PBEsol gives Cs2Ga3 (I4/mmm) a lowest zone-centre optic mode frequency (negative when imaginary) of 24.25 cm⁻¹.

PBEsol predicts that Pd2Au8Ag (C2/m, #12) has a lowest zone-centre optic mode frequency (negative when imaginary) of 65.18 cm⁻¹.

MACE-MPA-0 (machine-learned potential) gives Na5Cl4Br (C2/m) a lowest zone-centre optic mode frequency (negative when imaginary) of 65.57 cm⁻¹.

MACE-MPA-0 (machine-learned potential) predicts that PtNi4Cu4 (I4/mmm, #139) has a lowest zone-centre optic mode frequency (negative when imaginary) of 118.6 cm⁻¹.